First-principles data

TaMo2B6 in P6/mmm, no. 191 by GGA-PBEsol → volume 8.8 Å³ per atom